Calculated properties

When the (100) surface of Nb7Mo in I4/mmm (9.2 Å film) is calculated with r²SCAN, the surface formation energy is 2.29 J/m².

We ran B3LYP on PdO2F2 in P-1 and found that its calculated maximum bandgap in the neighbourhood of the Fermi energy is 2.485 eV and its calculated electronic gap between occupied and empty levels is 2.485 eV.

We ran GGA-PBEsol on orthorhombic Al3Cu2NiSc2Zr in Amm2, No. 38 and found that its electronic DOS in a window of about ±0.4 eV centered on the Fermi energy is 0.659 states/eV per atom.

When a neutral missing Te atom (next to 2 Bi and 4 In) in tetragonal BiIn3Te4 in I4/mmm, No. 139 (pure-element reservoirs, 32-atom supercell) is calculated with HSE (remark: doubtful: it includes the strain energy of another functional's geometry), the defect formation energy is 1.12 eV.